crystal & system & theory & remark & ¹⁷O quadrupole coupling C_Q (eQV_zz/h) [MHz] \\
\hline
a-InGaZnO$_4$ cooled at a rate of 3 × 10¹² K/s & O atom (bonded to 1 In and 2 Ga; 3.66 Å from the defect) at interstitial H (charge -1; as H on metal; nearest metals Zn at 1.8 Å, Zn at 2.0 Å, Ga at 2.0 Å, Ga at 2.8 Å and Zn at 3.1 Å) & LAK on r²SCAN geometries & such values missed their lab check; a learned potential made the glass; usually not the lowest form at this charge & 5.27 \\